DFT results

[SCAN] Pb3Si5 in R3m (remark: doubtful: it includes the strain energy of another functional's geometry): E_f = 0.38 eV/atom
[r²SCAN] MgZn4Al2 in C2/m (remark: without LO-TO splitting): highest phonon wavenumber at q = 0 (without LO–TO splitting) = 457 1/cm
[HSE] Ir3Ga2Al in P4/mmm: c33 = 383.0 GPa, c44 = 87.84 GPa, Poisson's ratio (Voigt–Reuss–Hill average) = 0.334, polycrystalline P-wave velocity = 4.998 km/s, transverse elastic wave velocity in the polycrystal = 2.494 km/s, elastic Debye temperature θ_D = 348.8 K
[SevenNet-0 (machine-learned potential)] Ir2ZnAl in P4/mmm: incompressibility = 239 GPa
[GW (G0W0@PBEsol)] Mg3ZnS4 in Cmmm: theoretical direct band gap = 2.652 eV
[PET-OMat-S (machine-learned potential)] ScCo2Al in Fm-3m: lowest optical phonon frequency at Γ (imaginary shown as negative) = 208.3 1/cm
[GGA-PBEsol] Sr3MgIn2 in P4/mmm: c33 = 33.82 GPa, c44 = 28.10 GPa, direction-averaged Drude plasma frequency = 4.321 eV, unscreened plasma energy in the basal plane = 4.521 eV, free-carrier plasma energy in the c direction = 3.891 eV, (ρλ)_avg over directions = 16.42 10⁻¹⁶ Ω m²
[TM] PdAgO2 in R-3m: electronic DOS in a window of about ±0.2 eV centered on the Fermi energy = 0.639 states/eV per atom, mean Fermi speed = 2.853 10⁵ m/s
[HISS] CaAg4P2 in Cmmm: atomic volume = 18.5 A^3/atom
[HSE] Li2SiS3 in Cc (remark: doubtful: two programs disagree under PBEsol): cell parameter along the b axis = 11.88 Å
[r2SCAN+D3(BJ)] KBrF2 in P63/mmc: E_f = -1.96 eV/atom
[r²SCAN] WMoGe2Si2 in Cm: electronic DOS in a window of about ±0.2 eV centered on the Fermi energy = 0.100 states/eV per atom, direction-averaged Drude plasma frequency = 2.444 eV, (ρλ)_avg over directions = 53.78 10⁻¹⁶ Ω m²
[HSE] CsH2N in Cm, ε_biax = +2% in the (100) plane: lowest optical phonon frequency at Γ (imaginary shown as negative) = 32.95 1/cm
[SevenNet-0 (machine-learned potential)] YZrZn2 in P4/mmm (remark: without LO-TO splitting): highest phonon wavenumber at q = 0 (without LO–TO splitting) = 131 1/cm
[rVV10] NSe2O in P-1, at 1 GPa: atomic volume = 18.4 A^3/atom
[SevenNet-l3i5 (machine-learned potential)] Pd2Ni in I4/mmm (remark: doubtful: it relaxed to a cell whose proportions differ from the given one's by over 8%): c44 = 117.5 GPa, Poisson's ratio (Voigt–Reuss–Hill average) = 0.349, polycrystalline P-wave velocity = 5.011 km/s, transverse elastic wave velocity in the polycrystal = 2.413 km/s, elastic Debye temperature θ_D = 335.6 K
[GGA-PBEsol] Ag3TaSSe3 in R3m: zero-frequency electronic refractive index (directional average) = 2.369, birefringence Δn (n_e − n_o) = 0.029
[r²SCAN] Mn3PtN antiperovskite (remark: not the ground state): net magnetic moment μ = 2.22 μ_B/atom
[GGA-PBEsol] In4LiI5 in R-3m: E_f = -0.69 eV/atom
[SG4] Mg2Sn2P3Sb in C2: E_f = -0.18 eV/atom
[SevenNet-l3i5 (machine-learned potential)] BaPbTi3O8 in Cm: E_f = -2.77 eV/atom
[PET-MAD-S 1.6 (machine-learned potential)] Ti3Pd5 in P4/mmm (remark: without LO-TO splitting): highest phonon wavenumber at q = 0 (without LO–TO splitting) = 235 1/cm
[rVV10] Au4H4SeS3 in Cm, ε_biax = -0.8% in the (100) plane: atomic volume = 19.2 A^3/atom
[PET-OMAD-S (machine-learned potential)] ScTiAg in P4/nmm: c44 = 63.71 GPa, Poisson's ratio (Voigt–Reuss–Hill average) = 0.300, polycrystalline P-wave velocity = 4.883 km/s, transverse elastic wave velocity in the polycrystal = 2.610 km/s, elastic Debye temperature θ_D = 327.6 K